cubic Gd$_2$Ge$_2$O$_7$ / r2SCAN / shortest Ge–O distance 1.92 Å / shortest Gd–O distance 2.17 Å